PBEsol ΔSCF on r2SCAN+rVV10 geometries predicts that an O atom (bonded to H and C; donating an H bond to O) of intact adsorbed HCOOH on amorphous HfO2 surface at a coverage of 6.7 OH per nm² (θ = 0.84 nm⁻²) (remark: its lab check passed, but had no case like this; one small patch, and a learned potential made the glass; at best metastable, as a reacted form is lower) has a BE(O 1s) relative to E_vac of the surface prior to adsorption (single-line experimental calibration) of 538.23 eV and an O 1s core-level shift with respect to the substrate line of 3.72 eV.
PBEsol ΔSCF on r2SCAN+rVV10 geometries gives a surface O atom (bonded to Si, and to Mo of the adsorbate; level with the adsorbate-free surface's top heavy atom) beside the adsorbed product of the step O-MoOCl3* + H → O-MoOCl2* + HCl (earlier: MoOCl4 binds at O-H and loses Cl as HCl) on α-cristobalite SiO2(101) with 4.9 single silanols per nm² (coverage 0.61 per nm²) (remark: its lab check passed, but had no case like this; the product may have lower forms) a BE(O 1s) relative to E_vac of the surface prior to adsorption (single-line experimental calibration) of 537.04 eV and an O 1s core-level shift with respect to the substrate line of -0.90 eV.
r2SCAN ΔSCF on r2SCAN+rVV10 geometries predicts that a surface O atom (bonded to 3 Al; accepting an H bond from O; 2.9 Å below the adsorbate-free surface's top heavy atom) beside intact adsorbed AlMe3 on amorphous Al2O3 with 7.2 OH per nm² (coverage 0.90 per nm²) (remark: its lab check passed, but had no case like this; one small patch, and a learned potential made the glass; the surface is metastable, as it has a lower form; at best metastable, as a reacted form is lower; a bond of the surface opens) has a BE(O 1s) relative to E_vac of the surface prior to adsorption (single-line experimental calibration) of 535.98 eV, an O 1s core-level shift with respect to the substrate line of -0.05 eV, an O 1s XPS shift due to initial-state effects, measured from the substrate's own peak of -0.13 eV and a final-state contribution to the O 1s core-level shift relative to the substrate peak of 0.08 eV.
PBEsol ΔSCF on r2SCAN+rVV10 geometries gives an O atom (in C4CrO4; bonded to C; O-C 1.17 Å) of reacted Cr(CO)6 (split into C4CrO4 (on Ir) and 2 × CO (on Ir)) on clean Ir(111) surface (θ = 0.98 nm⁻²) (remark: its lab check passed, but had no case like this; other products may be lower) an O 1s binding energy (referenced to the Fermi level, calibrated to one measured line) of 530.84 eV.
PBEsol ΔSCF on r2SCAN+rVV10 geometries gives a surface O atom (bonded to Ga, and to C of the adsorbate; 0.4 Å above the adsorbate-free surface's top heavy atom) beside intact adsorbed CO2 on clean surface of InGaZnO4 in the amorphous phase (θ = 0.86 nm⁻²) (remark: its lab check passed, but had no case like this; one small patch, and a learned potential made the glass; a bond of the surface opens) a BE(O 1s) relative to E_vac of the surface prior to adsorption (single-line experimental calibration) of 537.96 eV and an O 1s core-level shift with respect to the substrate line of 1.87 eV.
PBEsol ΔSCF on r2SCAN+rVV10 geometries predicts that an O atom (bonded to C, and to Si of the surface; O-C 1.28 Å, O-surface Si 1.82 Å) of intact adsorbed W(CO)6 on CoSi2(111) without adsorbates, its outer trilayer consisting of one Co plane between two Si planes (θ = 0.91 nm⁻²) (remark: its lab check passed, but had no case like this; partly dissociated, with a bond stretched by over 18%; at best metastable, as a reacted form is lower) has an O 1s binding energy (referenced to the Fermi level, calibrated to one measured line) of 532.21 eV.
PBEsol ΔSCF on r2SCAN+rVV10 geometries gives a surface O atom (bonded to Ru, and to 2 Si of the adsorbate; 1.0 Å above the adsorbate-free surface's top heavy atom) beside reacted trisilylamine (split into H4NSi3 (on O and Ru) and 5 × H (on Ru)) on (2×2)-O_hcp/Ru(0001) at θ_O = 0.25 (θ = 0.99 nm⁻²) (remark: its lab check passed, but had no case like this; other products may be lower) an O 1s binding energy (referenced to the Fermi level, calibrated to one measured line) of 531.33 eV.
RPBE ΔSCF on r2SCAN+rVV10 geometries predicts that an O atom (in C4O4W; bonded to C, and to 3 Mo of the surface) of the adsorbed product of the step W(CO)5* → W(CO)4* + CO* (earlier: W(CO)6 dissociates at its bond to CO) on clean Mo(110) surface (θ = 0.89 nm⁻²) (remark: its lab check passed, but had no case like this; the product may have lower forms) has an O 1s binding energy (referenced to the Fermi level, calibrated to one measured line) of 531.83 eV.